DFT results

CoFeMn2Ti2V2 (P4mm) | GGA-PBEsol | volume 12.0 Å³ per atom
ordered In0.5Al0.25Ga0.25N (Cm), +1% (100) biaxial strain | GGA-PBEsol | lattice constant a 12.21 Å | lattice constant b 3.359 Å | lattice constant c 5.865 Å | density 5.996 g/cm³ | mean distance to the nearest neighbour 1.984 Å | shortest distance from Ga to its first shell of neighbours 1.974 Å